Computed values

1. TbTiGe (I4/mmm): GGA-PBEsol resistivity at 300 K with current parallel to a 72 μΩ-cm, resistivity parallel to c at 300 K 83 μΩ-cm